Simulation summary

[SevenNet-0 (machine-learned potential)] Mg₄ZnO₅ [#166] (remark: without LO-TO splitting): highest phonon wavenumber at q = 0 (without LO–TO splitting) = 590 1/cm
[rev-vdW-DF2] Mo₄Se₃Te₅ [#6], -1% (001) biaxial strain: maximum distance from Mo to its first-shell neighbors = 2.724 angstrom, lattice strain perpendicular to the (001) planes = 0.528 %
[PBEsol] SnSiO₄ [#3], using the TiSiO₄ cell parameters: average distance from each atom to its closest neighbor = 1.721 angstrom, average distance from the Sn site to its 4 nearest neighbors = 1.935 angstrom
[PBEsol] In₂GaTe₃ [#164]: lattice parameter a = 4.260 angstrom, length of lattice vector c = 10.46 angstrom, volumetric mass density = 6.890 g cm⁻³, average distance from each atom to its closest neighbor = 2.998 angstrom